Computed values

[r2SCAN meta-GGA] tetragonal La2NiPt3Ga4 (P-4m2) (remark: elastically unstable): density = 10.4 g/cm³
[r2SCAN meta-GGA] Au4InGeSb2 (Fmmm): density = 11.4 g/cm³
[r2SCAN+U] CuV2(PO4)3 (C2): density = 3.48 g/cm³
[r2SCAN meta-GGA] monoclinic Ba3BiRuIrO9 (Cc): density = 7.78 g/cm³
[r2SCAN meta-GGA] cubic HfFeIrIn (F-43m): density = 13.6 g/cm³
[r2SCAN meta-GGA] monoclinic AgGeF5 (C2/c): density = 4.61 g/cm³
[r2SCAN meta-GGA] tetragonal Ca2PdCu4As3 (P-4m2): density = 6.42 g/cm³
[r2SCAN meta-GGA] cubic Sr2Mg6IrPd (Fm-3m): density = 3.92 g/cm³